Calculated properties

Calculations on TlBa2BiAsF5 (P3m1) with HSE06 with spin-orbit coupling yield a Rashba character of the spin texture around the valence band maximum in HSE06 of 100 %.
With HSE06 with spin-orbit coupling, we obtain for rhombohedral BiCO<sub>3</sub> (R3m) a Rashba character of the spin texture around the valence band maximum in HSE06 of 51 %.
Calculations on orthorhombic Li<sub>4</sub>Tl(CN<sub>2</sub>)<sub>2</sub>(NH<sub>2</sub>) (Cmm2) with HSE06 with spin-orbit coupling yield a Rashba character of the spin texture around the valence band maximum in HSE06 of 73 %.